| crystal | case | functional | remark | result |
|---|---|---|---|---|
| Si-H/NH-terminated β-Si3N4(0001) at 6.0 and 6.0 nm⁻² respectively | etch step (*N)2(*NH)SiH + HF(g) + NH3(g) → (*N)(*NH)SiHF + *NH + NH3(g) (HF breaking the Si-N back bond (to *N), with NH3 as the proton's relay), 1.50 nm² cell | HSE06-D3(BJ)//r2SCAN+rVV10 | r2SCAN+rVV10 missed its lab check on barriers; a better way to the gas may need less | effective activation energy Ea,eff (largest rise from any state to any subsequent state, desorption included) 1.16 eV |
| bare GaN(10-10) | etch step *NH2 + *NH → *N + NH3(g) (NH3 forming from NH2 and a neighbouring NH; once the site has reacted with 3 HBr), 0.99 nm² cell | r2SCAN+rVV10 | not checked against measurements; a better way to the gas may need less; a higher saddle may lie on the way; includes a rearrangement after desorption; the initial surface may have a lower form | effective activation energy Ea,eff (largest rise from any state to any subsequent state, desorption included) 3.98 eV |
| inward H diffusion at Cu(100) | the most weakly bound atom of an adsorbed layer of 15.4 H atoms/nm² (9 per cell), with the others left on the surface, from its most stable site on the surface to that up to 2.15 Å deep | r2SCAN+rVV10 on rescaled rev-vdW-DF2 geometries | not checked against measurements; a lower minimum on the outer side makes the barrier from there higher; the saddle leads to a state with another adatom moved | overall ΔE‡ (no ZPE correction) 0.43 eV |
| migration of atomic oxygen into the Rh(211) stepped surface | the most weakly bound atom of an adsorbed layer of 5.6 O atoms/nm² (4 per cell), with the others left on the surface, from its most stable site on the surface to that up to 2.15 Å deep | BEEF-vdW on rescaled rev-vdW-DF2 geometries | not checked against measurements | overall ΔE‡ (no ZPE correction) 2.29 eV |